binary-encounter-Bethe (BEB) theory on Hartree-Fock orbitals with an ωB97M-V threshold gives gaseous AlMe2(OMe) (name: methoxodimethylaluminium) (remark: not checked against measurements) a total electron-impact ionization cross section Q_ion(70 eV) of 13.1 Å², a total electron-impact ionization cross section Q_ion(100 eV) of 12.7 Å², a total electron-impact ionization cross section Q_ion(200 eV) of 10.1 Å², a total electron-impact ionization cross section Q_ion(500 eV) of 5.91 Å² and a total electron-impact ionization cross section Q_ion(1000 eV) of 3.58 Å².
binary-encounter-Bethe (BEB) theory on Hartree-Fock orbitals with an ωB97M-V threshold predicts that gaseous Co(OMe)2 (name: dimethoxocobalt) (remark: not checked against measurements; Hartree-Fock's electronic state may differ from DFT's) has a total electron-impact ionization cross section Q_ion(70 eV) of 11.3 Å², a total electron-impact ionization cross section Q_ion(100 eV) of 11.5 Å², a total electron-impact ionization cross section Q_ion(200 eV) of 9.89 Å², a total electron-impact ionization cross section Q_ion(500 eV) of 6.26 Å² and a total electron-impact ionization cross section Q_ion(1000 eV) of 3.93 Å².
binary-encounter-Bethe (BEB) theory on Hartree-Fock orbitals with an ωB97M-V threshold gives gaseous Ga(tBu)3 (name: tris(tert-butyl)gallium) (remark: not checked against measurements) a total electron-impact ionization cross section Q_ion(70 eV) of 35.4 Å², a total electron-impact ionization cross section Q_ion(100 eV) of 34.5 Å², a total electron-impact ionization cross section Q_ion(200 eV) of 27.4 Å², a total electron-impact ionization cross section Q_ion(500 eV) of 16.2 Å² and a total electron-impact ionization cross section Q_ion(1000 eV) of 9.85 Å².
binary-encounter-Bethe (BEB) theory on Hartree-Fock orbitals with an ωB97M-V threshold predicts that gaseous GeCl2(OMe2) (name: dichloro(dimethyl ether)germanium) (remark: not checked against measurements) has a total electron-impact ionization cross section Q_ion(70 eV) of 16.5 Å², a total electron-impact ionization cross section Q_ion(100 eV) of 16.0 Å², a total electron-impact ionization cross section Q_ion(200 eV) of 12.5 Å², a total electron-impact ionization cross section Q_ion(500 eV) of 7.25 Å² and a total electron-impact ionization cross section Q_ion(1000 eV) of 4.37 Å².
binary-encounter-Bethe (BEB) theory on Hartree-Fock orbitals with an ωB97M-V threshold predicts that gaseous SnH3(OSiMe3) (name: trihydrido(trimethylsiloxo)tin) (remark: not checked against measurements) has a total electron-impact ionization cross section Q_ion(70 eV) of 17.8 Å², a total electron-impact ionization cross section Q_ion(100 eV) of 17.1 Å², a total electron-impact ionization cross section Q_ion(200 eV) of 13.4 Å², a total electron-impact ionization cross section Q_ion(500 eV) of 7.74 Å² and a total electron-impact ionization cross section Q_ion(1000 eV) of 4.66 Å².
binary-encounter-Bethe (BEB) theory on Hartree-Fock orbitals with an ωB97M-V threshold gives gaseous MoH4 (name: molybdenum tetrahydride) (remark: not checked against measurements; Hartree-Fock's electronic state may differ from DFT's) a total electron-impact ionization cross section Q_ion(70 eV) of 7.14 Å², a total electron-impact ionization cross section Q_ion(100 eV) of 6.80 Å², a total electron-impact ionization cross section Q_ion(200 eV) of 5.28 Å², a total electron-impact ionization cross section Q_ion(500 eV) of 3.07 Å² and a total electron-impact ionization cross section Q_ion(1000 eV) of 1.85 Å².
binary-encounter-Bethe (BEB) theory on Hartree-Fock orbitals with an ωB97M-V threshold gives gaseous SnH(OMe)2 (name: hydridodimethoxotin) (remark: not checked against measurements) a total electron-impact ionization cross section Q_ion(70 eV) of 12.4 Å², a total electron-impact ionization cross section Q_ion(100 eV) of 12.2 Å², a total electron-impact ionization cross section Q_ion(200 eV) of 9.85 Å², a total electron-impact ionization cross section Q_ion(500 eV) of 5.86 Å² and a total electron-impact ionization cross section Q_ion(1000 eV) of 3.57 Å².
binary-encounter-Bethe (BEB) theory on Hartree-Fock orbitals with an ωB97M-V threshold gives gaseous GeCl2(SMe2) (name: dichloro(dimethyl sulfide)germanium) (remark: not checked against measurements) a total electron-impact ionization cross section Q_ion(70 eV) of 18.8 Å², a total electron-impact ionization cross section Q_ion(100 eV) of 17.9 Å², a total electron-impact ionization cross section Q_ion(200 eV) of 13.7 Å², a total electron-impact ionization cross section Q_ion(500 eV) of 7.80 Å² and a total electron-impact ionization cross section Q_ion(1000 eV) of 4.66 Å².